First-principles data

Task: estimate the scalar-relativistic CCSD(T) result for an isolated pair of neutral Sc and Lu atoms (lowest electronic state found, head-on collision, by centre-of-mass energy) (remark: not checked against measurements).
Answer: r_min(E = 1 eV) 2.141 Å, r_min(E = 3 eV) 1.889 Å, r_min(E = 10 eV) 1.624 Å, r_min(E = 30 eV) 1.354 Å, r_min(E = 100 eV) 1.066 Å and r_min(E = 300 eV) 0.833 Å